Within LC-ωPBE-D3(BJ)/SMD//B3LYP-D4, the H2PO4⁻-induced splitting of the Si–N bond of the water-solvated silicon nitride cluster Si(OH)3-NHSi(OH)3 (3 additional explicit water molecules, 1 M etchant, associative mechanism) (remark: this method missed its lab check; the change with temperature is unreliable; ωB97M-V's Si-N barriers are far below those from measured etch rates) is found to have a log10 of the Eyring rate per bond in s⁻¹ (80 °C, 1 mol/L of etchant) of 4.2 and a log10 of the Eyring rate per bond in s⁻¹ (160 °C, 1 mol/L of etchant) of 3.7.